Simulation summary

Compound	Symmetry	Functional	Centre of the filled Nb d states [eV]
hexagonal niobium carbide (NbC)	P63/mmc, No. 194	r²SCAN	-4.42
Nb4C3	Pm-3m	r²SCAN	-3.29